Computed values

| compound | case | theory | remark | result |
|---|---|---|---|---|
| one Cl atom replacing one O atom in amorphous In-Ga-Zn oxide (In:Ga:Zn atomic ratio 1:2:1) | averaged across sites | HSE06 (relaxed in HSE06) + transition-state theory with r2SCAN prefactors | a learned potential made the glass; not checked against measurements; a lower hop is often missed; one hop doesn't show how mobile it is | log10 of the lowest-barrier hop's rate per second (charge +1, Cl moves to another place, at 100 °C) -16.5; log10 of the lowest-barrier hop's rate per second (charge +1, Cl moves to another place, at 250 °C) -8.2; log10 of the lowest-barrier hop's rate per second (charge +1, Cl moves to another place, at 400 °C) -3.5 |
| single H substituting for one O in amorphous In–Nb oxide of composition In:Nb = 5:1 | averaged across sites | DD-PBE0 + transition-state theory with r2SCAN prefactors | a learned potential made the glass; not checked against measurements | log10 of the lowest-barrier hop's rate per second (charge +1, from H on metal to a hydroxyl, at 100 °C) -2.8; log10 of the lowest-barrier hop's rate per second (charge +1, from H on metal to a hydroxyl, at 250 °C) 1.8; log10 of the lowest-barrier hop's rate per second (charge +1, from H on metal to a hydroxyl, at 400 °C) 4.4 |
| amorphous indium zinc oxide (In:Zn = 1:5 in atomic ratio) with interstitial oxygen | averaged across sites | HISS + transition-state theory with r2SCAN prefactors | a learned potential made the glass; not checked against measurements; it may sooner change its charge at most sites; a lower hop is often missed | log10 of the lowest-barrier hop's rate per second (charge 0, the O-O bond passes to another pair of O, at 100 °C) -9.7; log10 of the lowest-barrier hop's rate per second (charge 0, the O-O bond passes to another pair of O, at 250 °C) -3.2; log10 of the lowest-barrier hop's rate per second (charge 0, the O-O bond passes to another pair of O, at 400 °C) 0.5 |
| interstitial Cl in amorphous In-Ga oxide (In:Ga = 2:1) | mean over sites | HISS + transition-state theory with r2SCAN prefactors | a learned potential made the glass; not checked against measurements; a lower hop is often missed; one hop doesn't show how mobile it is | log10 of the lowest-barrier hop's rate per second (charge -1, Cl moves to another place, at 100 °C) -4.6; log10 of the lowest-barrier hop's rate per second (charge -1, Cl moves to another place, at 250 °C) 0.4; log10 of the lowest-barrier hop's rate per second (charge -1, Cl moves to another place, at 400 °C) 3.1 |
| amorphous indium tantalum oxide (In:Ta = 5:1 in atomic ratio) with interstitial hydrogen | averaged across sites | HISS + transition-state theory with r2SCAN prefactors | a learned potential made the glass; not checked against measurements; leaves out hops that are too fast for the theory, which lowers the mean | log10 of the lowest-barrier hop's rate per second (charge +1, the proton moves to another O, at 400 °C) 8.1 |
| amorphous indium scandium oxide (In:Sc = 5:1 in atomic ratio) with interstitial hydrogen | averaged across sites | DD-PBE0 + transition-state theory with r2SCAN prefactors | a learned potential made the glass; not checked against measurements; only 4 of 12 sites gave a value; in r2SCAN it would probably ionise first at most sites | log10 of the lowest-barrier hop's rate per second (charge -1, from H on metal to a hydroxyl, at 100 °C) 0.1; log10 of the lowest-barrier hop's rate per second (charge -1, from H on metal to a hydroxyl, at 250 °C) 3.9; log10 of the lowest-barrier hop's rate per second (charge -1, from H on metal to a hydroxyl, at 400 °C) 6.0 |
| one F atom replacing one O atom in amorphous In-Ga-Zn oxide (In:Ga:Zn atomic ratio 3:1:2) | averaged across sites | HISS + transition-state theory with r2SCAN prefactors | a learned potential made the glass; not checked against measurements; a lower hop is often missed; one hop doesn't show how mobile it is | log10 of the lowest-barrier hop's rate per second (charge +1, F moves to another place, at 100 °C) -3.5; log10 of the lowest-barrier hop's rate per second (charge +1, F moves to another place, at 250 °C) 1.1; log10 of the lowest-barrier hop's rate per second (charge +1, F moves to another place, at 400 °C) 3.6 |
| amorphous indium zinc oxide (In:Zn = 1:3 in atomic ratio) with interstitial chlorine | averaged across sites | HSE06 + transition-state theory with r2SCAN prefactors | a learned potential made the glass; not checked against measurements; a lower hop is often missed; one hop doesn't show how mobile it is | log10 of the lowest-barrier hop's rate per second (charge -1, Cl moves to another place, at 100 °C) -5.0; log10 of the lowest-barrier hop's rate per second (charge -1, Cl moves to another place, at 250 °C) 0.0; log10 of the lowest-barrier hop's rate per second (charge -1, Cl moves to another place, at 400 °C) 2.8 |
| an O vacancy in amorphous InGaZnO4 (cooled at 270 K/ps) | mean over sites | DD-PBE0 + transition-state theory with r2SCAN prefactors | a learned potential made the glass; not checked against measurements; in r2SCAN it would probably ionise first at most sites; a larger cell would probably lower r2SCAN's barrier at most sites | log10 of the lowest-barrier hop's rate per second (charge 0, the vacancy moves, at 100 °C) -8.8; log10 of the lowest-barrier hop's rate per second (charge 0, the vacancy moves, at 250 °C) -2.3; log10 of the lowest-barrier hop's rate per second (charge 0, the vacancy moves, at 400 °C) 1.4 |
| one Cl atom replacing one O atom in amorphous In-Ga-Zn oxide (In:Ga:Zn atomic ratio 5:1:6) | averaged across sites | HSE06 + transition-state theory with r2SCAN prefactors | a learned potential made the glass; not checked against measurements; a lower hop is often missed; one hop doesn't show how mobile it is | log10 of the lowest-barrier hop's rate per second (charge +1, Cl moves to another place, at 100 °C) -6.9; log10 of the lowest-barrier hop's rate per second (charge +1, Cl moves to another place, at 250 °C) -1.2; log10 of the lowest-barrier hop's rate per second (charge +1, Cl moves to another place, at 400 °C) 2.0 |
| interstitial Cl in amorphous Ga2O3 | mean over sites | HSE06 (relaxed in HSE06) + transition-state theory with r2SCAN prefactors | a learned potential made the glass; not checked against measurements; a lower hop is often missed; one hop doesn't show how mobile it is | log10 of the lowest-barrier hop's rate per second (charge -1, Cl moves to another place, at 100 °C) -11.3; log10 of the lowest-barrier hop's rate per second (charge -1, Cl moves to another place, at 250 °C) -4.3; log10 of the lowest-barrier hop's rate per second (charge -1, Cl moves to another place, at 400 °C) -0.5 |